First-principles data

[LDA] AgMg2GaO4 (I-42m), +3.38% shear strain between [001] and [100]: energy relative to the unstrained cell = 2.280 meV/atom, shear stress = 1.759 GPa
[PET-MAD-S 1.6 (machine-learned potential)] CsRbNaAlH₆ (F4̄3m): volume = 15.1 Å³/atom